DFT results

Formula; Case; Method; Remark; Result
transition-state structure for H diffusing into NiAl(100) (Al termination); 7 H adatoms per cell (10.6 per nm²), the least tightly bound one between its lowest-energy adsorbed and absorbed (up to 2.15 Å deep) states, the rest staying on the surface; rev-vdW-DF2; -; "H height above the topmost atoms of the clean surface -0.08 Å; closest hydrogen–nickel contact distance 1.57 Å; closest hydrogen–aluminum contact distance 1.80 Å; distance between H and its nearest H neighbour in the adsorbed layer 2.50 Å; QTAIM charge of H -0.65 e"
transition state for diffusion of H into the stepped Rh(211) surface; 7 H adatoms per cell (9.9 per nm²), the least tightly bound one between its lowest-energy adsorbed and absorbed (up to 2.15 Å deep) states, the rest staying on the surface; rev-vdW-DF2; the saddle leads to a state with another adatom moved; "H height above the topmost atoms of the clean surface -1.32 Å; closest hydrogen–rhodium contact distance 1.68 Å; distance between H and its nearest H neighbour in the adsorbed layer 2.97 Å; QTAIM charge of H -0.12 e"